Q: What does revPBE give for a (100)-oriented surface of ordered Ga0.8Al0.2P (Imm2) (7.8-Å-thick slab)?
A: The valence band maximum below the vacuum level is 5.4 eV.

Task: estimate the DFT (PBE) result for a (010)-oriented surface of ordered Ge0.25Si0.75C (Cm) (5.7-Å-thick slab).
Answer: calculated band gap 0.5 eV

Task: estimate the DFT (PBE) result for Cd incorporated on the Ga sublattice (Cd_Ga) (site 2 of 4) in Al1 Ga2 Sb3 (P1) (sublattice concentration 1/8).
Answer: substitutional energy 0.6 eV

Task: estimate the r2SCAN meta-GGA result for a neutral Ni vacancy (V_Ni) in Co1 Ni2 Si6 (Immm) (36-atom simulation cell, with respect to the elemental phases) (remark: doubtful: it includes the strain energy of another functional's geometry).
Answer: formation energy E_f 2.8 eV